Calculated properties

| Compound | Space group | System | Theory | Remark | Result |
|---|---|---|---|---|---|
| P diffusion along the (11-24)[1-100] symmetric tilt grain boundary in hcp Ru | - | - | RPBE | the same calculation in r2SCAN missed its lab check | substitutional phosphorus energy relative to the most stable phosphorus state there 0.33 eV; energy of the P_Ru–V_Ru pair relative to the most stable P state there 1.54 eV; ΔE_int for P (interstitial or interstitialcy, relative to the most stable P state there) 0.00 eV |
| Ta2Si (ditantalum silicide) | #140 | freestanding 1.6 nm thick membrane with (110) surface orientation, made, [1-1-1] transport at 300 K, 15 atomic layers, two Ta-terminated surfaces with an as-cut outer Ta–Si interlayer distance of 0.75 Å | r2SCAN | not checked against measurements | conductance per unit width in the ballistic limit (Fermi energy shifted by -0.2 eV) 10.8 G₀/nm; conductance per unit width in the ballistic limit (Fermi energy shifted by -0.1 eV) 11.8 G₀/nm; conductance per unit width in the ballistic limit (Fermi energy shifted by +0.1 eV) 8.59 G₀/nm; conductance per unit width in the ballistic limit (Fermi energy shifted by +0.2 eV) 8.75 G₀/nm |
| hexagonal lanthana | - | La-site Cr, spin magnetic moments of 5 and 4 μB in charge states -2 and -3, respectively | DD-r2SCAN | one charge is never the lowest (negative U); the spin is unsure; it has rearranged away from the named sites | ε(3-/2-) − Ev 5.30 eV; Ec − ε(3-/2-) 0.74 eV |
| β-Si3N4 (0001) with surface densities of 6.0 nm⁻² for NH2 and 6.0 nm⁻² for NH | - | O atom (in a molecule with no bond to the surface; bonded to C and Hf) of intact adsorbed Hf(MeCp)2Me(OMe), surface coverage 0.67 nm⁻² | r2SCAN+rVV10 | - | d(O–C) 1.39 angstrom; d(O–Hf) 1.93 angstrom; vertical offset Δz from the highest non-H atom of the pre-adsorption surface 3.3 angstrom |
| amorphous InGaZnO4 of low density (4.75 g/cm³) | - | H atom (neighbours Zn at 1.68 Å (which has 3 O), In at 2.13 Å (5 O); nearest O at 2.69 and 3.08 Å) at an O vacancy holding one H (charge 0; as H on metal; the missing O was bonded to 2 In and 1 Zn; nearest metals In at 2.1 Å, Zn at 2.2 Å, In at 2.4 Å, Ga at 3.1 Å and Ga at 3.8 Å) | HSE06 on r2SCAN geometries | not checked against measurements; a learned potential made the glass; it may ionize in a larger cell; this form is never the stable one in HSE06 | ¹H isotropic hyperfine coupling constant 46.8 MHz; smallest-magnitude eigenvalue of the ¹H hyperfine matrix 41.4 MHz; ¹H HFCC (intermediate-magnitude principal component) 42.3 MHz; ¹H hyperfine coupling tensor principal component (largest in magnitude) 56.8 MHz |
| HfO2 | Pca21 | N on O's site, charge +3, at a 3-fold site of O, C1 symmetry, local vibrational mode: the 2nd highest of 2, an asymmetric O-N-Hf stretch | r2SCAN | its lab check passed, but had no case like this; may lie within the host's longitudinal optical band | vibrational frequency in the harmonic approximation 816 cm-1; harmonic vibrational frequency with the defect's ¹⁴N replaced by ¹⁵N 800 cm-1; harmonic vibrational frequency with ¹⁸O substituted for ¹⁶O at an O site 1.46 Å from the defect N atom 804 cm-1 |
| substitutional C on the O site near the a-SiO2/a-InGaZnO4 interface, model 2 | - | 3.4 Å from interface 2 on the amorphous InGaZnO4 side | HSE06 | one site in one model; one charge is only metastable; the glass itself may hold the carrier; the defect moves or rebonds away from this site; includes a wider rearrangement of the stack; an unsure charge correction; its depth differs with its charge; this method missed its lab check | E(+6/+5) − EV, with EV of amorphous InGaZnO4 3.40 eV |
| SiO2 on the polar faces of GaN | - | N atom (bonded to 1 O at 1.49 Å and 2 Ga at 1.94 to 1.95 Å; bonded to the added O; 1.0 Å into the GaN from the interface at the Ga face (0001) of GaN) at a Ga dangling bond (backed by three N) with added O (charge +1; 0.3 Å into the GaN from the interface at the Ga face (0001) of GaN) in a stack | PBEsol ΔSCF on HSE06 geometries | atoms' shifts narrowly missed their lab check; one small model of the interface | XPS binding-energy shift of N 1s from the same atom's defect-free value 1.87 eV; ΔEB^initial(N 1s) vs. the same atom without the defect 1.85 eV; contribution of final-state screening to the nitrogen 1s XPS shift compared with the same atom without the defect 0.02 eV |
| (101)-oriented alpha-cristobalite SiO2 with a silanol number of 4.9 OH/nm2 (all single silanols) | - | reaction O-Si(SiCl3)Cl2* + H2O → O-SiCl2(OH)* + SiHCl3 (co-reactant's ligand exchange; following O-H* + Si2Cl6 → O-Si(SiCl3)Cl2* + HCl; the grafted Si is bonded to one O of the surface; SiCl3 = trichlorosilyl), simulation box cross-sectional area: 1.63 nm2 | transition-state theory on rev-vdW-DF2//r2SCAN+rVV10 | r2SCAN+rVV10 missed its lab check on barriers; a higher saddle may lie on the way; other bonds change too | log10 of the pseudo-first-order rate constant (s⁻¹) for reaction of a free site with the gas at 1 Torr and 100 °C -12.1; log10 of the pseudo-first-order rate constant (s⁻¹) for reaction of a free site with the gas at 1 Torr and 200 °C -9.2; log10 of the pseudo-first-order rate constant (s⁻¹) for reaction of a free site with the gas at 1 Torr and 300 °C -7.3; log10 of the pseudo-first-order rate constant (s⁻¹) for reaction of a free site with the gas at 1 Torr and 400 °C -5.9; base-10 log of the elementary-step rate constant, in s⁻¹, from the adsorbed initial state at 100 °C -9.1; base-10 log of the elementary-step rate constant, in s⁻¹, from the adsorbed initial state at 200 °C -4.6 |
| CoSi2 (cobalt disilicide) | #225 | cubic fluorite, shear plane (110), shear direction [1-10], all other σij = 0 | r2SCAN | - | G (small strain) 52 GPa |
| 4H-SiC | P63mc | Mg on Si's site next to interstitial C, on the quasi-cubic site of Si, net spin 1 μB at charge -1 and 0 μB at charge -2 | HSE06 | - | ε(2-/-) − Ev 2.51 eV; Ec − ε(2-/-) 0.63 eV |
| interstitial H near the interface of orthorhombic Hf0.5Zr0.5O2(100) on amorphous Al2O3 | - | 0.2 Å into the orthorhombic Hf0.5Zr0.5O2 from interface 2, bonded to 1 O at charge +1, bonded to 1 Al at charge -1, Fermi level at the VBM of orthorhombic Hf0.5Zr0.5O2, against H2 molecules | HSE06 | one site in one model; its depth differs with its charge; not checked against measurements | defect formation energy in charge state -1 4.61 eV |
| bare NiAl(110) | - | ordered monolayer of the alkyne C14H26 (R-C≡CH → RCC* + ½ H2, R = dodecyl), 3.46 molecules per nm², 2 per cell | optB88-vdW on rev-vdW-DF2 geometries | this kind of calculation missed its lab check; such changes were mostly too negative; noisy by about 0.05 eV | WF shift vs. uncoated substrate -1.34 eV |
| Si(100)-(2×1):H with one H per dimer atom | - | etch step I2(g) → I (held as an anion, near the surface but with no covalent bond to it) + I (on a further Si), with the surface's Si-Si parted, and Si-H formed (the first reaction of I2 near the Si-Si back bond of (*Si)SiI3; once the site has reacted with 2 HI), simulation box with 1.18 nm² in-plane area | HSE06-D3(BJ)//r2SCAN+rVV10 | r2SCAN+rVV10 missed its lab check on barriers; another bond may react more easily; the saddle covers only part of the step | E_act (adsorbed reactants → TS) 1.14 eV; TS energy relative to isolated reactants 0.47 eV; reverse activation energy 0.67 eV; overall activation energy (maximum energy increase from any state to any subsequent state) 1.14 eV |
| gaseous VOF3 | - | name: trifluorooxovanadium | G0W0@ωB97X-D3(BJ)//ωB97X-D3(BJ) | not checked against measurements | vertical ionization energy from occupied level 1 (counted from the HOMO, degenerate levels as one) 14.3 eV; vertical ionization energy from occupied level 2 (counted from the HOMO, degenerate levels as one) 14.9 eV; vertical ionization energy from occupied level 3 (counted from the HOMO, degenerate levels as one) 15.6 eV; vertical ionization energy from occupied level 4 (counted from the HOMO, degenerate levels as one) 16.1 eV; vertical ionization energy from occupied level 5 (counted from the HOMO, degenerate levels as one) 16.6 eV; vertical ionization energy from occupied level 6 (counted from the HOMO, degenerate levels as one) 17.0 eV |
| a-Ga2O3 | - | Ga atom (bonded to 5 O; 3.07 Å from the defect) at interstitial H (charge +1; as a hydroxyl; nearest metals Ga at 2.5 Å, Ga at 2.5 Å, Ga at 2.7 Å, Ga at 2.9 Å and Ga at 3.1 Å) | r2SCAN | such values missed their lab check; a learned potential made the glass | quadrupole interaction constant C_Q of the ⁷¹Ga nucleus 20.7 MHz; EFG asymmetry parameter η 0.83 |